DFT (PBEsol) gives Ta3 cluster adsorbed on the bare (100) surface of distorted cubic TaN (minimum-energy configuration found, non-reacted with the surface) (remark: the same calculation in r2SCAN+rVV10 missed its lab check; rests on an intact structure that is metastable against reacting with the surface; a soft, vacancy-free slab, unlike the real crystal) an energy per atom to break the cluster up completely into isolated adatoms on the surface of 1.31 eV, a detachment energy of one atom to an isolated adatom of 1.82 eV, a formation energy per metal atom (reference: bulk metal) of 1.88 eV and a binding energy per atom relative to free atoms (positive = bound) of 7.05 eV. HSE06+D3(BJ)//r2SCAN+rVV10 gives 6-atom silver cluster on an unsupported MoS2 monolayer with one out of 16 upper-layer S atoms missing (minimum-energy configuration found, non-reacted with the surface) (remark: the same calculation in r2SCAN+rVV10 missed its lab check; each separated part has a vacancy of its own) an energy per atom to break the cluster up completely into isolated adatoms on the surface of -0.74 eV and an energy to split into supported clusters of 4 and 2 atoms of -0.05 eV. DFT (PBEsol) predicts that Au_5 on fully CH3-terminated Si(111) (one CH3 on each top Si atom) (minimum-energy configuration found, non-reacted with the surface) (remark: the same calculation in r2SCAN+rVV10 missed its lab check; may include a change of the surface itself; a larger cell may hold a lower, longer shape) has an energy per atom to break the cluster up completely into isolated adatoms on the surface of 1.58 eV and a detachment energy of one atom to an isolated adatom of 1.74 eV. RPBE gives Mo_2 cluster on TiN(111) with O at 100% of the next-layer N sites (minimum-energy configuration found, non-reacted with the surface) (remark: the same calculation in r2SCAN+rVV10 missed its lab check; an idealized termination) an energy per atom to break the cluster up completely into isolated adatoms on the surface of 0.13 eV, a detachment energy of one atom to an isolated adatom of 0.26 eV, a formation energy per metal atom (reference: bulk metal) of 3.01 eV and a binding energy per atom relative to free atoms (positive = bound) of 2.64 eV. DFT (PBEsol) predicts that a cluster of 6 silver atoms on the ruthenium (0001) surface with a quarter monolayer of oxygen ordered (2×2) in hcp hollow sites (minimum-energy configuration found, non-reacted with the surface) (remark: the same calculation in r2SCAN+rVV10 missed its lab check; a larger cell may hold a lower, longer shape) has an energy per atom to break the cluster up completely into isolated adatoms on the surface of 0.17 eV, a detachment energy of one atom to an isolated adatom of 0.17 eV, a formation energy per metal atom (reference: bulk metal) of 0.40 eV, a binding energy per atom relative to free atoms (positive = bound) of 2.69 eV, an energy to split into supported clusters of 4 and 2 atoms of 0.26 eV and an energy to split into supported clusters of 3 and 3 atoms of -0.08 eV. r2SCAN+rVV10 predicts that a 3-atom rhodium cluster adsorbed on the α-cristobalite SiO2(101) surface bearing 2.4 trimethylsiloxy and 2.4 OH groups per nm² (minimum-energy configuration found, non-reacted with the surface) (remark: this method missed its lab check; an atom lies within the surface; may include a change of the surface itself; rests on an intact structure that is metastable against reacting with the surface; the flat form isn't level) has an energy per atom to break the cluster up completely into isolated adatoms on the surface of 0.86 eV and a detachment energy of one atom to an isolated adatom of 1.70 eV. r2SCAN+rVV10 gives W_5 on β-Si3N4(10-10) (4.5 NH2 nm⁻² and 4.5 NH nm⁻²) (minimum-energy configuration found, non-reacted with the surface) (remark: this method missed its lab check; may include a change of the surface itself; rests on an intact structure that is metastable against reacting with the surface) an energy per atom to break the cluster up completely into isolated adatoms on the surface of 3.80 eV and a detachment energy of one atom to an isolated adatom of 5.74 eV. rev-vdW-DF2 gives a 2-atom Mn cluster on bare monoclinic HfO2(-111) (lowest form found, unreacted with the surface) (remark: the same calculation in r2SCAN+rVV10 missed its lab check; rests on an intact structure that is metastable against reacting with the surface) an energy per atom to break the cluster up completely into isolated adatoms on the surface of 0.37 eV and a detachment energy of one atom to an isolated adatom of 0.73 eV. r2SCAN+rVV10 gives a supported In_6 cluster on bare α-Al2O3(0001) (minimum-energy configuration found, non-reacted with the surface) (remark: this method missed its lab check) an energy per atom to break the cluster up completely into isolated adatoms on the surface of 0.50 eV, a detachment energy of one atom to an isolated adatom of 0.60 eV, a binding energy per atom relative to free atoms (positive = bound) of 2.28 eV, an energy to split into supported clusters of 4 and 2 atoms of 0.68 eV and an energy to split into supported clusters of 3 and 3 atoms of 1.34 eV. DFT (PBEsol) predicts that a 3-atom Ni cluster on monolayer WSe2 (lowest form found, unreacted with the surface) (remark: the same calculation in r2SCAN+rVV10 missed its lab check; rests on an intact structure that is metastable against reacting with the surface; a cluster changed between flat and heaped in this method; the flat form isn't level) has an energy per atom to break the cluster up completely into isolated adatoms on the surface of 0.09 eV, a formation energy per metal atom (reference: bulk metal) of 1.98 eV and a binding energy per atom relative to free atoms (positive = bound) of 3.48 eV. rev-vdW-DF2 gives a 3-atom Au cluster on bare wurtzite ZnO(10-10) (lowest form found, unreacted with the surface) (remark: the same calculation in r2SCAN+rVV10 missed its lab check; the flat form isn't level) an energy per atom to break the cluster up completely into isolated adatoms on the surface of 0.73 eV, a detachment energy of one atom to an isolated adatom of 0.45 eV, a formation energy per metal atom (reference: bulk metal) of 1.16 eV and a binding energy per atom relative to free atoms (positive = bound) of 2.21 eV. DFT (PBEsol) predicts that W ad-cluster of 3 atoms on Cu(100) (minimum-energy configuration found, non-reacted with the surface) (remark: the same calculation in r2SCAN+rVV10 missed its lab check) has an energy per atom to break the cluster up completely into isolated adatoms on the surface of 2.26 eV, a detachment energy of one atom to an isolated adatom of 3.21 eV, a formation energy per metal atom (reference: bulk metal) of 2.73 eV and a binding energy per atom relative to free atoms (positive = bound) of 6.41 eV. HSE06+D3(BJ)//r2SCAN+rVV10 gives In_2 on monolayer h-BN (minimum-energy configuration found, non-reacted with the surface) (remark: the same calculation in r2SCAN+rVV10 missed its lab check) an energy per atom to break the cluster up completely into isolated adatoms on the surface of 0.64 eV, a detachment energy of one atom to an isolated adatom of 1.28 eV and a binding energy per atom relative to free atoms (positive = bound) of 1.06 eV. RPBE predicts that Ir_4 cluster on the clean W-terminated WC(0001) surface (minimum-energy configuration found, non-reacted with the surface) (remark: the same calculation in r2SCAN+rVV10 missed its lab check; a larger cell may hold a lower, longer shape) has an energy per atom to break the cluster up completely into isolated adatoms on the surface of 0.17 eV, a detachment energy of one atom to an isolated adatom of 0.28 eV, a formation energy per metal atom (reference: bulk metal) of -0.24 eV, a binding energy per atom relative to free atoms (positive = bound) of 6.77 eV and an energy to split into supported clusters of 2 and 2 atoms of 0.83 eV. DFT (PBEsol) predicts that Re ad-cluster of 2 atoms on W(110) (minimum-energy configuration found, non-reacted with the surface) (remark: the same calculation in r2SCAN+rVV10 missed its lab check) has an energy per atom to break the cluster up completely into isolated adatoms on the surface of -0.02 eV, a detachment energy of one atom to an isolated adatom of -0.04 eV, a formation energy per metal atom (reference: bulk metal) of 1.18 eV and a binding energy per atom relative to free atoms (positive = bound) of 7.60 eV. HSE06+D3(BJ)//r2SCAN+rVV10 gives Ti2 cluster adsorbed on clean AlN(10-10) (minimum-energy configuration found, non-reacted with the surface) (remark: the same calculation in r2SCAN+rVV10 missed its lab check; a much lower form may have been missed) an energy per atom to break the cluster up completely into isolated adatoms on the surface of -0.08 eV, a detachment energy of one atom to an isolated adatom of -0.16 eV and a binding energy per atom relative to free atoms (positive = bound) of 3.47 eV. r2SCAN+rVV10 gives a 6-atom W cluster on Pt(111) (lowest form found, unreacted with the surface) (remark: this method missed its lab check; rests on an intact structure that is metastable against reacting with the surface; the program warned about an electronic state) an energy per atom to break the cluster up completely into isolated adatoms on the surface of 0.47 eV, a detachment energy of one atom to an isolated adatom of 0.67 eV, a formation energy per metal atom (reference: bulk metal) of 1.51 eV, a binding energy per atom relative to free atoms (positive = bound) of 6.84 eV, an energy to split into supported clusters of 4 and 2 atoms of 1.43 eV and an energy to split into supported clusters of 3 and 3 atoms of 0.94 eV.